Computed values

We ran DFT-r2SCAN on Sc₂Hf₃ZrN₆ (C2/m) and found that its formation energy from the elements is -2.05 eV per atom.
When NiPd₂I₆ (C2/m) is calculated with r²SCAN+U+rVV10, the formation energy from the elements is -0.21 eV per atom.
When Nowotny phase Nb₅Si₃N is calculated with DFT-r2SCAN, the formation energy from the elements is -0.86 eV per atom.
When Rh₂B (Pnma) is calculated with DFT-r2SCAN, the formation energy from the elements is -0.23 eV per atom.
When BaNbS₄ (C2/c) is calculated with r²SCAN+rVV10, the formation energy from the elements is -1.39 eV per atom.
We ran DFT-r2SCAN on Ti₃Fe₂Ga (P4/mmm) and found that its formation energy from the elements is -0.33 eV per atom.
When Na₃AlSe₃ (P2₁/c) is calculated with r²SCAN+rVV10, the formation energy from the elements is -1.27 eV per atom.
We ran r²SCAN+rVV10 on Cs₇Co₄Se₈ (C2/c) and found that its formation energy from the elements is -0.98 eV per atom.
When Pd₅Cu₂In (I4/mmm) is calculated with DFT-r2SCAN, the formation energy from the elements is -0.25 eV per atom.
When Ag₃Sc₃AlSe₈ (R3̄m) is calculated with DFT-r2SCAN, the formation energy from the elements is -1.13 eV per atom.
When BaNi₃As₃ (Pm3̄n) is calculated with DFT-r2SCAN, the formation energy from the elements is -0.56 eV per atom.
When K₂Cr₂UTe₆ (C2/m) is calculated with r²SCAN+rVV10, the formation energy from the elements is -0.85 eV per atom.
When CsBeCrSe₃ (Cmcm) is calculated with r²SCAN+rVV10, the formation energy from the elements is -1.08 eV per atom.
When La₇Ag (Fm3̄m) is calculated with DFT-r2SCAN, the formation energy from the elements is 0.01 eV per atom.
When GaTi₂Te₄ (C2/m) is calculated with r²SCAN+rVV10, the formation energy from the elements is -0.64 eV per atom.
When Nd2Mn3Cu9P7 (P-6) is calculated with DFT-r2SCAN, the formation energy from the elements is -0.57 eV per atom.
We ran r²SCAN+rVV10 on C₅H₁₀ErNO₈ (P2₁) and found that its formation energy from the elements is -1.10 eV per atom.
When ordered Zr₀.₅Ti₀.₅Ni (P2₁/m) is calculated with DFT-r2SCAN, the formation energy from the elements is -0.42 eV per atom.
When Rb₄Hg₂O (C2/m) is calculated with DFT-r2SCAN, the formation energy from the elements is -0.56 eV per atom.
When SrTeS2 (C2/c) is calculated with r²SCAN+rVV10, the formation energy from the elements is -1.20 eV per atom.
We ran DFT-r2SCAN on RaCmF₅ (C2/c) and found that its formation energy from the elements is -4.20 eV per atom.
When Y₂MgZrO₆ (P2₁/c) is calculated with DFT-r2SCAN, the formation energy from the elements is -3.62 eV per atom.
When RbNiPaTe₄ (P2₁/m) is calculated with r²SCAN+rVV10, the formation energy from the elements is -0.81 eV per atom.
We ran DFT-r2SCAN on MgCoAs (Pnma) and found that its formation energy from the elements is -0.36 eV per atom.
We ran r²SCAN+rVV10 on TaVSe₄ (C2/m) and found that its formation energy from the elements is -0.92 eV per atom.
When Ca₃GeBr₂ (Immm) is calculated with r²SCAN+rVV10, the formation energy from the elements is -1.51 eV per atom.
We ran DFT-r2SCAN on La₂AgAu₃Al₄ (P4̄m2) and found that its formation energy from the elements is -0.74 eV per atom.
When C₈H₂₂Al₂F₂N₂O₈P₂ (P1̄) is calculated with r²SCAN+rVV10, the formation energy from the elements is -1.05 eV per atom.
When NiZn₇ (Fm3̄m) is calculated with DFT-r2SCAN, the formation energy from the elements is -0.06 eV per atom.
We ran DFT-r2SCAN on TaNbCrFe (P4mm) and found that its formation energy from the elements is 0.05 eV per atom.
When MoNi₅Cu₂ (I4/mmm) is calculated with DFT-r2SCAN, the formation energy from the elements is 0.01 eV per atom.
When La₂Ni₂Ag (P4/mbm) is calculated with DFT-r2SCAN, the formation energy from the elements is -0.27 eV per atom.